DFT results

Q: What does PBEsol ΔSCF on r²SCAN+rVV10 geometries give for a C atom (in C4H12N, which has no bond to the surface; bonded to 2 H, N and C; one of 2 alike) of reacted HNEt2 (turned into C4H12N (with H from the slab, with no bond to the surface)) on amorphous SiO2 surface at a coverage of 4.1 OH per nm² (coverage 0.69 × 10¹⁴ cm⁻²) (remark: its lab check passed, but had no case like this; one small patch, and a learned potential made the glass; the surface is metastable, as it has a lower form; other products may be lower)?
A: The C 1s binding energy (referenced to the vacuum level of the adsorbate-free surface, calibrated to one measured line) is 292.17 eV.